First-principles data

[HSE06 hybrid DFT] Cu3AsS3.583Se0.417 [#121], randomly substituted solid solution: band gap from the valence band maximum to the conduction band edge near k = (0.02, 0, 0) = 0.77 eV
[HSE06 hybrid DFT] (BixAs1−x)2Te3 (x = 0.1) [#166], randomly substituted solid solution: band gap from the valence band maximum to the conduction band edge near k = (0.13, 0.13, 0) = 0.94 eV, energy gap to the conduction band edge at the zone-boundary point k = (0, 0.5, 1) = 1.07 eV